Simulation summary

Task: estimate the r2SCAN+rVV10 result for orthorhombic K2BaSnSb2 (Pmc21).
Answer: 3p-projected electron count per K site in the occupied bands 6.0, barycentre of the filled part of the K 3p band referenced to the valence band edge E_v -15.41 eV, 5p-projected electron count per Ba site in the occupied bands 6.0, barycentre of the filled part of the Ba 5p band referenced to the valence band edge E_v -13.70 eV, 5s-projected electron count per Sn site in the occupied bands 1.7 and barycentre of the filled part of the Sn 5s band referenced to the valence band edge E_v -7.07 eV

Task: estimate the DFT (r2SCAN) result for monoclinic La2Ni2Cu3 (C2/m).
Answer: Im ε_inter at ħω = 0.5 eV 96, Im ε_inter at ħω = 0.75 eV 61, Im ε_inter at ħω = 1 eV 38, Im ε_inter at ħω = 1.25 eV 27, Im ε_inter at ħω = 1.5 eV 23 and Im ε_inter at ħω = 2 eV 17

Task: estimate the r2SCAN+U result for monoclinic BaMn2O(PO4)2 (C2).
Answer: electron effective mass at 35° from the c axis 44 m_0

Q: What does DFT (r2SCAN) give for Na3Mg(CO3)(PO4) (P21/m)?
A: The mean Bader basin volume V_Bader of Na is 8.4 Å³, the mean Bader basin volume V_Bader of Mg is 4.8 Å³, the mean Bader basin volume V_Bader of C is 3.5 Å³, the mean Bader basin volume V_Bader of P is 2.8 Å³ and the mean Bader basin volume V_Bader of O is 16.1 Å³.